{"formula": "Sr2BiF2", "sg": "I4/mmm", "xc": "GGA-PBEsol", "energy of formation [eV/atom]": -2.73}
{"formula": "In3TeIS", "sg": "P3m1", "xc": "GGA-PBEsol", "energy of formation [eV/atom]": -0.37}